Formula; Space group; experimental value; Method; Cell length a [Å]; Unit cell dimension c [Å]; Density ρ [g/cm3]; Mean nearest-neighbour (NN) spacing [Å]
Mg6HgSn; P4/mmm; -; DFT (PBE); 4.435; 9.004; 4.361; 3.133
alpha-Ti; -; a = 2.951, c = 4.679 Å, density 4.54 g/cm³ (hexagonal); DFT (PBEsol); 2.896; 4.582; 4.778; 2.836